Formula, Symmetry, System, Functional, Remark, Result
"cation–anion codoped Pca2₁ Hf0.5Zr0.5O2 (Sc on 6.25% of cation sites, Cl on 3.12% of anion sites)", -, "cell and ions relaxed to zero stress, single Hf15Zr15Sc2O62Cl2 SQS cell, single-domain state, 1 along the long axis, 3 along P measured from the fluorite phase", DFT-LDA, not checked against measurements, "piezoelectric coefficient d33 -3.6 pm/V; piezoelectric coefficient d31 -1.2 pm/V; piezoelectric coefficient d32 -2.4 pm/V; piezoelectric coefficient d15 -2.3 pm/V; piezoelectric coefficient d24 7.7 pm/V; d33,f of a substrate-clamped film along the c axis -4.85 pm/V"
amorphous In-Ga-Zn oxide (In:Ga:Zn = 3:1:1), -, "In atom (bonded to 4 O at 2.01 to 2.08 Å), defect-free, quenched sample 5", r2SCAN meta-GGA, "such values missed their lab check, which had only other elements; a learned potential made the glass", indium-115 quadrupolar coupling C_Q 255 MHz; EFG tensor asymmetry 0.49
a-GaZnO (Ga:Zn = 2:1), -, "11 O atoms (those within 4 Å of the defect) at interstitial H (charge -1; as H on metal; nearest metals Zn at 1.7 Å, Ga at 1.7 Å, Ga at 3.2 Å, Ga at 3.3 Å and Ga at 3.4 Å)", r2SCAN meta-GGA, "not checked against measurements; a learned potential made the glass; usually not the lowest form at this charge; includes a lasting rearrangement of the glass; without the cell's charged background, about 0.2 eV higher per unit of positive charge", mean initial-state O 1s core-level shift (CLS) in binding energy vs. the same atoms without the defect -0.06 eV
"Si(111) capped by a monolayer of H, one on each topmost Si", -, "etch step (*Si)3SiI + I(g) → (*Si)2SiI2 + *Si• (I• breaking the Si-Si back bond), periodic surface cell, 1.15 nm² in area", r2SCAN+rVV10, not checked against measurements; without the halogen atom's spin-orbit coupling, E_ads before reaction (negative = bound) -0.48 eV
cubic O3Y2, -, "zirconium–vacancy defect pair (ZrY–VY), energetically preferred configuration in each charge state", DD-r2SCAN, not checked against measurements, "minimum eigenvalue of the elastic dipole tensor P(q = -2), electron chemical potential at the VBM (positive for a defect that expands the host) -2.4 eV; intermediate principal value of the force dipole tensor (elastic dipole, positive for dilation of the crystal) in the -2 charge state, EF at the valence band top 1.4 eV; maximum eigenvalue of the elastic dipole tensor Pij for q = -2 and EF = E_VBM (positive = expansive) 10.6 eV"
boron at the coincidence-lattice interface of copper (111) with the tantalum-terminated (0001) face of WC-type TaN, -, "most compressed Cu site substituted (one solute per 0.66 nm²), 4:3 commensurate cells, misorientation 30°, TaN strains -0.6% and -0.6%", r2SCAN meta-GGA, "not checked against measurements; an idealized interface, with no sites tried inside the TaN", "solute segregation energy, referenced to an interstitial site in bulk Cu (negative values favour segregation) 0.05 eV"
a-InZnO (In:Zn = 5:1), -, "In atom (bonded to 5 O; 2.62 Å from the defect) at an O vacancy holding two H (charge +2; as one H on metal and a hydroxyl; the missing O was bonded to 3 In; nearest metals In at 1.9 Å, In at 2.2 Å, In at 2.7 Å, In at 3.1 Å and In at 3.3 Å)", LAK on r2SCAN geometries, "such values missed their lab check, which had only other elements; a learned potential made the glass", indium-115 quadrupolar coupling C_Q 251 MHz
alpha-O2Te, P41212, palladium interstitial (Pd_i), r2SCAN with HSE06 band edges, a lower state may be missing; a further charge may be stable, highest stable charge state 4 e; minimum stable charge q_min 0.00 e
bare w-ZnO(10-10), -, "ordered monolayer of the thiol C6H6S (R-SH → RS* + H*, R = phenyl, H* on a surface anion), molecular coverage 2.98 nm⁻², 1 per periodic cell", optB88-vdW on rev-vdW-DF2 geometries, this kind of calculation missed its lab check; such changes were mostly too negative, coating-induced vacuum level shift without band bending -0.68 eV
amorphous Ga-Zn oxide (Ga:Zn = 1:2), -, "O atom (bonded to 3 Ga; 2.61 Å from the defect) at an O vacancy holding one H (charge -1; as H on metal; the missing O was bonded to 1 Ga and 2 Zn; nearest metals Zn at 1.5 Å, Ga at 1.6 Å, Zn at 1.9 Å, Ga at 3.2 Å and Zn at 3.2 Å)", LAK on r2SCAN geometries, "such values missed their lab check; a learned potential made the glass; metals trap two of the electrons, and in HSE06 such forms are almost never as stable as charge +1", ¹⁷O quadrupolar coupling constant C_Q 4.76 MHz
reaction of Ti(OH)3-NHTi(OH)3 (a model cluster for the oxidized titanium nitride surface) with H2O2 in water that breaks the Ti–N bond without O–O cleavage, -, "3 additional explicit waters, etchant concentration 1 mol/L, via initial coordination of the entering group to the metal", ωB97M-V/SMD//B3LYP-D4, "this method missed its lab check; includes the metal's uptake of water; the metal may hold too few waters; forms with a further bridge, which can be much lower, were left out", "relative Gibbs energy of the pre-reactive complex (25 °C, separated reactants as zero) -19.5 kJ mol⁻¹; G_rel of the 1st TS (forming Ti–O bond, 25 °C, zero at separated reactants) -18.9 kJ mol⁻¹; G(first intermediate) − G(separated reactants) at 25 °C (intermediate with the bond intact and a new non-water group on the metal) -26.5 kJ mol⁻¹; free energy of the hydrogen-transfer transition state TS2 with respect to the isolated reactants at 25 °C -17.4 kJ mol⁻¹; ΔG(IM2) relative to isolated reactants (bond unbroken, new metal-bound group other than H₂O, T = 25 °C) -43.5 kJ mol⁻¹; relative Gibbs energy of the third transition state (hydrogen transfer, 25 °C, separated reactants = 0) -40.9 kJ mol⁻¹"
germanium (space group Fd-3m) with a substitutional vanadium concentration of 1.4×10²¹ atoms/cm³ (3.12 at.%), -, "periodic charge-neutral doping, pristine r2SCAN lattice constants, SOC not included, using the L-valley conduction band edge", TASK on r2SCAN geometries, the same calculation in HSE06 missed its lab check; the band edge that is followed isn't the host's outermost in this method, calculated band-gap change ΔEg for jellium hole doping of the pure host to the same carrier concentration 0.017 eV
"amorphous Si40C44H60 (SiC:H, [H] = 42 at.%)", -, "reaction Si-H + CH3OH → Si-OCH3 + H2 of one molecule with one Si-H bond, cleavage of one 1.49 Å bond chosen for a low-lying transition state, between an attacked Si bonded to 1 H and 3 C and a leaving H bonded to 1 Si", PBE0-D3(BJ) on r2SCAN+rVV10 geometries, not checked against measurements; the glass is a bond-switching model, reactant complex energy with respect to the isolated molecule and the empty glass -0.40 eV
rhombohedral LaAlO3, R-3c, "F on O's site next to N on O's site, in its lowest form at each charge", r2SCAN meta-GGA, "rough, as the host's stress is far from linear; its two charges lie on unlike sites or axes; not checked against measurements", pressure coefficient of ε(+1/0) − EV -2 meV/GPa; pressure derivative of the (+1/0) level depth below the conduction-band minimum -4 meV/GPa
AlH(CH3) on Al/Cu-terminated η2-CuAl(001) (axis setting b < c < a), -, -, rev-vdW-DF2, this method missed its lab check, formation energy using bulk aluminum and the gas-phase CH4 molecule as references -0.26 eV
hydrogenated amorphous silicon carbonitride (SiCN:H) with 21% H (modelled as Si46N32C26H28), -, "reaction Si-H + HBr → Si-Br + H2 of one molecule with one Si-H bond, at one 1.5 Å bond picked as typical, with the attacked Si bonded to H at 1.50, C at 1.82, C at 1.84 and C at 1.88 Å, and the leaving H to 1 Si", r2SCAN on r2SCAN+rVV10 geometries, "barely checked against measurements; the glass is a bond-switching model; other bonds change too; this glass's gap and easiest reactions may be those of defects; probably about 0.2 eV too low, to judge by coupled cluster on molecules", TS energy (relative to the isolated molecule and bare glass) 1.85 eV; ΔE‡ relative to the molecule's lowest minimum beside the bond 0.41 eV
Si DB backed by three N atoms near the GaN(1-100)/Si3N4 interface, -, 4.5 Å into the a-Si3N4 from interface 1, HISS, one site in one model; the same calculation in HSE06 missed its lab check, (+1/-1) charge transition level above the VBM of GaN 3.68 eV
excess Mg atom in non-crystalline Ti47N33O20, -, "largest-void insertion with ionic relaxation, mean of the per-site values", r2SCAN meta-GGA, not checked against measurements; a learned potential made the glass; the glass settled further at some sites, insertion energy relative to bulk Mg -0.08 eV
NTi, Fm-3m, "ordered alloy formed by replacing 1 out of every 8 Ti atoms with Sc, neutral Ti7ScN8 cell of symmetry Fm-3m, in tension along [100], other stresses relaxed", r2SCAN meta-GGA, -, transverse strain ε⊥ orthogonal to [010] and the load under an applied tensile strain of 1% -0.2 %; transverse strain ε⊥ orthogonal to [010] and the load under an applied tensile strain of 2.5% -0.4 %; transverse strain ε⊥ orthogonal to [010] and the load under an applied tensile strain of 5% -0.8 %; transverse strain ε⊥ orthogonal to [010] and the load under an applied tensile strain of 7.5% -1.2 %; transverse strain ε⊥ orthogonal to [010] and the load under an applied tensile strain of 10% -1.5 %; transverse strain ε⊥ orthogonal to [010] and the load under an applied tensile strain of 12.5% -1.8 %
Re_Ta substitutional defect in amorphous Ta50Si20N30, -, "mean across local environments, one per site", PBEsol on r2SCAN geometries, not checked against measurements; a learned potential made the glass, substitution energy relative to bulk Re and bulk Ta 1.35 eV
CuAu-I ordered InGaAs2, P-4m2, "S on As's site next to a vacancy of As, In and Ga in alternate (001) planes (the real alloy is mostly random), charge 0, atom: As with 2 Ga at 2.43 to 2.47 Å and 2 In at 2.62 to 2.63 Å, 4.1 Å from the defect", r2SCAN ΔSCF, such values missed their lab check; one k-point can split like atoms by about 0.3 eV, ΔEB(As 3d) relative to the perfect crystal -0.31 eV; initial-state contribution to the As 3d core-level shift relative to the perfect crystal -0.29 eV; final-state term of the As 3d CLS (referenced to the defect-free bulk) -0.02 eV
"Ba/W co-substituted Pca2₁ Hf0.5Zr0.5O2 (Ba on 3.12% of cation sites, W on 3.12% of cation sites)", -, "fully relaxed, single Hf15Zr15BaWO64 SQS", r2SCAN+rVV10, -, mass density ρ 8.226 g/cm3; effective polar phonon frequency 291 cm-1
Ta3B4, Immm, "(111) top surface, current along [1-10], single crystal with fully diffuse surfaces", r2SCAN + a Boltzmann size-effect model, not checked against measurements; its bulk resistivity comes from a calculation that missed its lab check, square-wire resistivity at 295 K and 5 nm linewidth 24.2 micro-ohm cm; square-wire resistivity at 295 K and 10 nm linewidth 16.6 micro-ohm cm; square-wire resistivity at 295 K and 20 nm linewidth 12.6 micro-ohm cm
"slab model of the monoclinic HfO2 (-111) surface (P21/c, free-standing, 6 cation layers)", -, "with 2 H2O taken up on each face, doped with 1 Si for Hf per 44 Å² cell, dopants in the outermost cation layer", r2SCAN on r2SCAN+rVV10 geometries, not checked against measurements; includes a lasting rearrangement of the host; sensitive to the arrangement of H, change in vacuum-level discontinuity on dopant incorporation (surface near the dopants minus remote surface) 0.88 eV
RhClF2 + HF → RhF3 + HCl (gas-phase protonolysis), -, -, ωB97X-D3(BJ), -, new Rh–F bond length in the first product 1.81 angstrom; MBO(Rh–F) for the new bond in the first product 0.85; Hirshfeld atomic charge of rhodium in product 1 0.75 e; distance between the newly bonded H and Cl atoms in the second product 1.28 angstrom; Mayer bond order of the second product's new hydrogen–chlorine bond 0.99
Cu, Fm-3m, "pair of substitutional nickel (replacing copper) and interstitial carbon atoms, 108-site supercell, pair separation 4.03 Å, 1 common host neighbor, C coordinated by 6 Cu", RPBE on rescaled r2SCAN geometries, not checked against measurements; may not be converged with the k-mesh, binding energy of the complex (positive if association is favoured) -0.007 eV
NiSi2, Fm-3m, Rh on Si's site, PBEsol on r2SCAN geometries, not checked against measurements; may not be converged with the cell's size, "Rh impurity formation energy, referenced to bulk Rh and bulk Si -0.92 eV"
bixbyite In2O3, Ia-3, "magnesium–nitrogen defect pair (MgIn–NO), charge +2, spin 1, on the In site with 6 O at a mean 2.19 Å, about C1 symmetry, nucleus: N with 1 O at 1.26 Å, 1 Mg at 2.33 Å and 2 In at 2.51 to 2.55 Å, part of the defect and with the most spin", DD-PBE0 on HSE06 geometries, -, isotropic part of the nitrogen-14 hyperfine tensor 18.6 MHz; nitrogen-14 anisotropic hyperfine parameter (A∥ − a)/2 -17.4 MHz; e²Qq/h (¹⁴N) 1.89 MHz; integrated spin magnetization in the atom's Voronoi volume 1.238 electrons
"fluorinated rutile SnO2(110), with 9.3 F per nm²", -, "reaction Sn(HCOO)2* + F* + HCOOH(g) → Sn(HCOO)3* + HF(g) at a top Sn atom (originally bonded to 5 O and 1 F), 1.29 nm² cell", RPBE//r2SCAN+rVV10, not checked against measurements; a state may be metastable; sensitive to the slab's thickness, energy of reaction for ligand uptake 0.20 eV
alpha-Al2O3, R-3c, "chlorine–silicon defect pair (ClO–SiAl), charge +1, spin 1/2, about C1 symmetry, nucleus: O with 3 Al at 1.81 to 1.92 Å, 2.46 Å from the atom with the most spin", r2SCAN on HSE06 geometries, this charge is never the stable one; in a test radical the isotropic part was over 25% off the all-electron value, isotropic ¹⁷O HFCC -51.2 MHz; anisotropic part b of the ¹⁷O hyperfine interaction (A∥ = a_iso + 2b) -8.10 MHz
amorphous In-Zn oxide (In:Zn = 1:1), -, "O atom (bonded to 2 In and 2 Zn; 3.13 Å from the defect) at interstitial H (charge -1; as H on metal; nearest metals Zn at 1.7 Å, In at 1.9 Å, Zn at 2.9 Å, Zn at 3.3 Å and Zn at 3.4 Å)", r2SCAN meta-GGA, "not checked against measurements; a learned potential made the glass; usually not the lowest form at this charge; includes a lasting rearrangement of the glass; without the cell's charged background, about 0.2 eV higher per unit of positive charge; with the core hole its sign may differ", initial-state O 1s core-level binding energy shift relative to the O average in the defect-free film 0.24 eV; initial-state O 1s core-level binding energy shift relative to the same atom in the defect-free structure 0.16 eV
α-AlF3(01-12) with one added AlF3 unit, -, "reaction Al* + 3 F* + 3 H2O(g) → Al(OH)3(g) + 3 HF(g) at the added Al atom (originally bonded to 5 F), 1.92 nm² cell", HSE06-D3(BJ)//r2SCAN+rVV10, r2SCAN+rVV10 missed its lab check on which materials etch, ΔE_rxn per atom removed (overall reaction) 4.57 eV